According to MACE-MPA-0 (machine-learned potential), Ti3ZrHf4O4 in Cm ((010) biaxial strain, ε = +0.8%) has an energy difference ΔE with respect to the unstrained lattice of 1.690 meV per atom and an average in-plane normal stress (+ tensile, − compressive) of 2.327 GPa.